r2SCAN run on Cu2CdSnSeS3 (I-42m), random alloy finished: mean nearest neighbour distances (Cu–Se) = 2.45 Å, mean nearest neighbour distances (Cu–S) = 2.31 Å, mean nearest neighbour distances (Cd–Se) = 2.64 Å, mean nearest neighbour distances (Cd–S) = 2.55 Å, mean nearest neighbour distances (Sn–Se) = 2.55 Å, mean nearest neighbour distances (Sn–S) = 2.45 Å
HSE06 run on beta-Ga2O3 (C2/m, #12), Be_Ga–Li_i center finished: transition level above valence band (+1/0) = 0.52 eV, transition level below conduction band (+1/0) = 3.67 eV
r2SCAN run on ordered MgSiAs1.5P0.5 (30-1) surface (C2, #5), top layer As, then Mg2Si2AsP finished: surface energy = 0.8 J/m²
r2SCAN+rVV10 run on ZnSn0.25Ge0.75As2 (I-42d, #122), disordered solid solution finished: volume = 23 Å³ per atom
r2SCAN with HSE06 band edges run on Ca3SbBO3 (P63/mmc), C on Sb's site finished: emission width at 300 K (electron capture at charge 0) = 0.47 eV
r2SCAN run on Pd3Te4 (100) surface (C2/m, #12), top layer Pd, then Te finished: surface energy = 0.3 J/m²
r2SCAN run on LaMnCoSi2 (103) surface (I-4m2, #119), top layer a half-occupied layer of Mn, then Si and, on the other side, top layer a half-occupied layer of Mn, then Co finished: mean surface energy = 1.44 J/m², mean tensile surface stress averaged over directions = 1.2 N/m
HSE06 run on HfSnS3 (Pnma), Sb on Sn's site (remark: further charges may be stable) finished: transition level above valence band (+1/-1) = 1.64 eV, transition level below conduction band (+1/-1) = 0.03 eV
r2SCAN run on ScHf4N5 (0001) surface (R-3m, #166), top layer a half-occupied layer of Sc, then N finished: tensile surface stress averaged over directions = 0.0 N/m
r2SCAN+rVV10 run on KBiP2S7 (110) surface (P21/c, #14), top layer S, then S finished: outer atoms move out from slab middle (S) = -0.03 Å
r2SCAN run on Sr3Ga2P4 (101) surface (C2/c, #15), top layer Ga, then P finished: outer atoms move out from slab middle (Ga) = -0.69 Å
HSE06 run on BaZnOS (010) surface (Cmcm, #63), top layer S, then Ba, from the bulk band edges finished: electron affinity = 2.8 eV
r2SCAN with HSE06 band edges run on Ga3AlO6 (P-1), Si on Al's site, in the growth that favours it most finished: formation energy with Fermi level in mid gap = 0.04 eV
r2SCAN+rVV10 with HSE06 band edges run on CsSbH2Cl8 (P-1, #2), Mo_Sb center, atomic chemical potentials pinned by the products of host decomposition finished: formation energy with Fermi level in mid gap = -0.02 eV
HSE06 run on Ru2TiSi (Fm-3m), (111) surface, ending in Ti over Ru, from the bulk band edges finished: ionization energy = 2.8 eV
r2SCAN+rVV10 run on LuTe3 (010) surface (Cmcm, #63), top layer 2 Te, then Lu finished: cleavage energy = 24.0 meV/Å², tensile surface stress averaged over directions = 0.0 N/m
r2SCAN+rVV10 run on CrVS4 (C2, #5) finished: layer electron affinity = 5.74 eV, layer net moment = 3 μB per formula unit, layer thickness between outermost nuclei = 2.86 Å, layer strain when freed = 0.0 %, layer spacing in the crystal = 5.85 Å, shortest contact between layers = 3.55 Å
r2SCAN run on CePdIn4 (Cmcm), (001) surface, ending in half a plane of CePdIn over In finished: moment within spheres of topmost atoms (Ce) = 1.09 μB
r2SCAN run on CaPt2Ge2 (100) surface (P4/nmm, #129), top layer CaPt2Ge2, then CaPt2Ge2 finished: outer atoms move out from slab middle (Ge) = 0.13 Å, outer atoms move out from slab middle (Ca) = -0.20 Å
HSE06 run on BaHf2O5 (C2/m, #12), Cl_O center, Wyckoff 4i, at 0.3 0 0.62 in direct coordinates (remark: further charges may be stable) finished: transition level above valence band (+1/-1) = 4.74 eV, transition level below conduction band (+1/-1) = 0.37 eV
HSE06 run on theta-Al2O3 (C2/m, #12), Ga_Al–Va_Al center finished: net spin moment (charge +1) = 4 μB, net spin moment (charge -1) = 2 μB, net spin moment (charge -2) = 1 μB
HSE06 run on rutile GeO2, Va_O center (remark: further charges may be stable) finished: transition level above valence band (+2/0) = 2.55 eV, transition level below conduction band (+2/0) = 1.19 eV
r2SCAN run on AlB2-type HfB2 (P6/mmm), (10-10) surface, ending in half a plane of Hf over B finished: outer atoms move out from slab middle (Hf) = -0.08 Å
HSE06 run on MgGaO(BO3) (Pnma, #62), (001)-oriented surface, top layer a half-occupied layer of O, then Ga, from the bulk band edges finished: ionization energy = 8.8 eV